First-principles data

Q: What does r2SCAN give for kyanite (Al2SiO5)?
A: The average vibrational frequency of the aluminum atoms is 427 cm-1, the average vibrational frequency of the silicon atoms is 601 cm-1 and the average vibrational frequency of the oxygen atoms is 556 cm-1.

Q: What does r2SCAN and HSE06 give for Sr2CoN2 (space group I4/mmm)?
A: The band center of the strongest IR absorption is 707 cm-1, the absolute infrared intensity of the most intense band is 1940 km/mol, the IR intensity summed over all modes is 3930 km/mol and the highest longitudinal-optic (LO) polar mode frequency is 820 cm-1.

Task: estimate the r2SCAN result for LiB(OH)4 (space group Pbca).
Answer: specific heat capacity at constant volume cV (T = 298 K) 1.32 kJ/(kg K)

Q: What does r2SCAN give for BaBe2Si2O7 (space group Pmn21) (remark: signs depend on the cell's orientation)?
A: The r23 Pockels coefficient is 0.86 pm/V, the r42 Pockels coefficient is 0.76 pm/V, the r13 Pockels coefficient is 0.59 pm/V, the r33 Pockels coefficient is -0.30 pm/V and the r51 Pockels coefficient is 0.21 pm/V.

Q: What does r2SCAN give for Ag2SnF6 (space group P42/mnm)?
A: The ΔHf is -2.06 eV/atom.

Q: What does r2SCAN give for PtIn8O8 (space group Fm-3m)?
A: The effective longitudinal optical phonon frequency is 57 meV.

Q: What does r2SCAN give for Sr4O(SeO3)Se2 (space group Pm) (remark: has imaginary modes)?
A: The most negative phonon frequency is -20 cm-1, the highest phonon frequency ω_max is 772 cm-1 and the ωLO,max at Γ is 732 cm-1.

Task: estimate the r2SCAN result for CsH2F3 (space group P212121).
Answer: highest longitudinal-optic (LO) polar mode frequency 2725 cm-1